DFT results

LaZnSi (P63/mmc), neutral V_La (site 2 of 2), periodic cell with 36 atoms
functional: r2SCAN
DOS within ~0.4 eV of EF: 0.521 states/eV per atom

Fe3Al (Fm-3m), Cr_Al, sublattice concentration 1/8
functional: r2SCAN
remark: doubtful
substitution energy E_sub: 0.95 eV

Zr2TiPdTe8 (Pm), 2D slab, 2 layers thick
functional: r2SCAN
DOS within ~0.2 eV of EF: 0.288 states/eV per atom

KBa2BiO5 (Immm)
functional: HSE06
unit-cell edge length a: 4.271 angstrom
cell length b: 6.482 angstrom
lattice parameter c: 12.14 angstrom

In2Al5As7 (Cm), Zn_Al (site 2 of 5), sublattice concentration 1/15
functional: rev-vdW-DF2
calculated largest spacing between adjacent energy levels near the Fermi level: 1.058 eV
calculated energy gap between occupied and unoccupied states: 0.000 eV

Fe2Pt3(100) surface (Fdd2), film thickness 9.2 Å
functional: HSEsol
work function φ: 5.25 eV

SiBiTe3, Pb_Bi in a sheet, sublattice concentration 1/6
functional: LDA
remark: doubtful: it includes the strain energy of another functional's geometry
substitution energy E_sub: 0.22 eV

Sr3PtAl2InSn2 (Amm2)
functional: PBEsol
E_f: -0.61 eV atom⁻¹

Ta8Ag(100) surface (I4/mmm), film thickness 9.6 Å
functional: r2SCAN
DOS within ~0.2 eV of EF: 0.957 states/eV per atom

alpha-YSF(100) surface (P4/nmm), film thickness 20.5 Å
functional: r2SCAN
ionization potential: 5.81 eV

AuTlS2 (P4/mbm), (100) surface, 11.1 Å film
functional: r2SCAN+SOC
surface energy per unit area: 0.18 J m⁻²

Ti2Fe2CoIrIn2 (P-4m2)
functional: OFR2
remark: doubtful: it includes the strain energy of another functional's geometry
ΔE_mix vs. F-43m TiFeIrIn and F-43m TiFeCoIn: 4.281 meV/atom

La2AlSi (Amm2), (010) surface, 6.7 Å film
functional: r2SCAN+SOC
DOS within ~0.2 eV of EF: 1.221 states/eV per atom

La2Ru2Ga2C, thin film exposing the (100) face, about 13 Å thick, orientation given in the ordered crystal's axes, with indium in place of the outermost gallium
functional: WC
work function φ: 3.82 eV

V3Al2C (P4132), B_C, sublattice concentration 1/4
functional: r2SCAN+D3(BJ)-ATM
DOS within ~0.4 eV of EF: 0.480 states/eV per atom

Ca2MnBr6, 2D slab
functional: PBEsol
ionization potential: 6.13 eV

Sn3Ge2Si (I-4m2), (100) surface, 6.5 Å film, hydrogen-capped
functional: r2SCAN+D3(BJ)
calculated smallest valence-to-conduction band gap at the same k-point: 1.469 eV

Fe3Ni (R-3m)
functional: rVV10
DOS within ~0.4 eV of EF: 1.019 states/eV per atom
near-EF spin polarization: -36.37 %
max. atomic spin moment ms: 2.509 Bohr magnetons

CaBiS2Cl (C2/m), (100) surface, 13.2 Å film
functional: WC
ionization potential: 5.42 eV

Ca2Cu3Zn (Fmmm), Zr substituting for Ca (next to 10 Cu and 2 Zn), 1 in 12
functional: r2SCAN
unit-cell edge length a: 7.641 angstrom
cell length b: 8.403 angstrom
lattice parameter c: 14.59 angstrom
average bond length at the dopant site (12 nearest neighbors): 2.949 angstrom
relative variation of the volume per atom: -2.307 %

CaRuCoSi2 (I-4m2)
functional: PBEsol
remark: without LO-TO splitting
top zone-centre optical mode: 437 cm⁻¹

MgCdZn3Te5, thin film exposing the (010) face, about 9 Å thick, orientation given in the ordered crystal's axes, with oxygen in place of the outermost tellurium
functional: r2SCAN
ionization potential: 5.39 eV

MnRuNiAl (F-43m), neutral Al_Ru, pure-element reservoirs, 32-atom supercell
functional: PET-OMat-S (machine-learned potential)
ΔEf: 0.56 eV

SrRhIrGe2 (I-4m2), neutral Ge-on-Rh antisite, 25-atom cell
functional: rSCAN
DOS within ~0.4 eV of EF: 0.358 states/eV per atom